rVV10 gives triclinic C<sub>4</sub>H<sub>8</sub>N<sub>2</sub>O<sub>2</sub>Se in P-1 (-1.5% uniaxial strain along [010]) (remark: doubtful) a conduction-band effective mass of 3.40 m0. DFT-PBEsol predicts that B-Ta2O5 in C2/c has a conduction-band effective mass of 1.75 m0. DFT-PBEsol gives rhombohedral Zn<sub>3</sub>Ca<sub>2</sub>S<sub>3</sub>Te<sub>2</sub> in R3m a conduction-band effective mass of 0.20 m0. DFT-r2SCAN predicts that triclinic KRbH<sub>2</sub>S<sub>2</sub>O<sub>6</sub> in P1 (+3% uniaxial strain along [001]) has a conduction-band effective mass of 1.55 m0.